DFT results

Formula	System	Theory	Remark	l = 0 component of the spin population in the atom's PAW augmentation sphere [electrons]	p-projected spin density integrated over the atomic PAW sphere [electrons]	d contribution to the atomic spin moment inside the PAW sphere [electrons]
amorphous InGaZnO4	Ga atom (neighbours O at 1.82, 1.86 and 1.89 Å; nearest metal Ga at 3.19 Å; 1.73 Å from the defect) with the most spin in its sphere at an O vacancy (charge +1; the missing O was bonded to 1 In, 1 Ga and 1 Zn; nearest metals Ga at 1.7 Å, Zn at 2.1 Å, In at 2.4 Å, Zn at 3.0 Å and Ga at 3.5 Å)	HSE06 on r2SCAN geometries	a learned potential made the glass; this form is never the stable one in HSE06	0.112	0.117	0.006